First-principles data

We ran DFT (r2SCAN) on FeRu3Al12 [Amm2] (-2.25% biaxial strain in the (001) plane) and found that its longest Al–X distance (X = first-shell neighbor) is 2.542 Å and its ε_zz (z normal to the (001) plane) is 1.350 %.
When hexagonal GeNi2 [#194] (ε_[11-20] = -1.6%, uniaxial) is calculated with v2-sregTM, the density of states within about 0.2 eV of the Fermi energy is 0.604 states/eV per atom.